First-principles data

amorphous InGaZnO4 (a-InGaZnO4), O atom (bonded to 2 In and 2 Zn at 1.97 to 2.24 Å), quenched structure 1, no defects | HSE06 on r2SCAN geometries (remark: such values missed their lab check; a learned potential made the glass) | ¹⁷O quadrupole coupling constant (C_Q) -3.53 MHz